First-principles data

Calculations on Ag2TeI6 in R-3 with optB88-vdW yield a hole mass (harmonic mean over directions) of 0.974 m_e.